DFT results

Ti_5/TiO₂(110) (rutile, clean surface) (lowest-energy 2D structure, lying flat) was studied in r²SCAN+rVV10 (remark: depends on the slab's thickness), where its shortest Ti-Ti distance within the cluster equals 2.49 Å, its shortest distance to a surface O atom equals 1.89 Å, its net Bader charge on the cluster equals 5.36 e, its net Hirshfeld spin moment on the cluster equals 3.7 μB and its adhesion energy against the free cluster frozen in this shape (positive if bound) equals 17.48 eV.

Within r²SCAN+rVV10, a 4-atom Ti cluster on Ag(111) (lowest heaped or upright form) is found to have a shortest Ti-Ti distance within the cluster of 2.51 Å, a shortest distance to a surface Ag atom of 2.74 Å, a net Hirshfeld spin moment on the cluster of 4.4 μB and an adhesion energy against the free cluster frozen in this shape (positive if bound) of 6.14 eV.